Computed values

| crystal | space group | system | functional | remark | result |
|---|---|---|---|---|---|
| InGaZnO4 | P2/m | Se on the O site, Ga/Zn row ordering, +1 charge state, spin-1/2, at the oxygen site with 2 Ga and 2 Zn neighbors at 2.03 Å on average, near-Cs symmetry | r2SCAN on HSE06 geometries | this charge is never the stable one | net spin on all the Ga atoms -0.01 electrons; net spin on all the In atoms 0.00 electrons; net spin on all the O atoms 0.44 electrons; net spin on all the Se atoms 0.49 electrons; net spin on all the Zn atoms 0.07 electrons |
| GaN | - | Pt on the Ga site, defect charge 0, electron spin 3/2, point symmetry close to C_3v | DFT-HSE06 | - | net spin on all the Ga atoms 0.10 electrons; net spin on all the N atoms 1.34 electrons; net spin on all the Pt atoms 1.56 electrons |
| zinc-blende GaP | F-43m | vacancy of Ga, charge 0, spin 3/2, about Td symmetry | PBEsol on HSE06 geometries | - | net spin on all the Ga atoms 0.36 electrons; net spin on all the P atoms 2.64 electrons |
| β-Ga2O3 | C2/m | O self-interstitial neighboring the O self-interstitial, q = +1, S = 1/2, approximately C1 symmetry | r2SCAN on HSE06 geometries | this charge is never the stable one | net spin on all the Ga atoms -0.01 electrons; net spin on all the O atoms 1.01 electrons |
| alpha-quartz SiO2 | - | H interstitial defect neighboring Ga on the Si site, q = +1, S = 1/2, approximately C1 symmetry | DD-PBE0 on HSE06 geometries | HSE06, which gave the structure, may spread the hole too far | net spin on all the Ga atoms -0.01 electrons; net spin on all the H atoms 0.00 electrons; net spin on all the O atoms 1.02 electrons; net spin on all the Si atoms -0.01 electrons |
| β-Si3N4 | - | Ga on the Si site, net charge 0, electron spin 1/2, roughly Cs local symmetry | DD-PBE0 on HSE06 geometries | - | net spin on all the Ga atoms -0.01 electrons; net spin on all the N atoms 1.01 electrons; net spin on all the Si atoms 0.00 electrons |
| HfZrO4 | Pc | Ga on the Hf site, polar orthorhombic phase, Hf and Zr in alternate (001) planes, charge +1, spin 1, about C1 symmetry | r2SCAN on HSE06 geometries | a lower, rearranged state exists | net spin on all the Ga atoms -0.01 electrons; net spin on all the Hf atoms -0.03 electrons; net spin on all the O atoms 2.07 electrons; net spin on all the Zr atoms -0.03 electrons |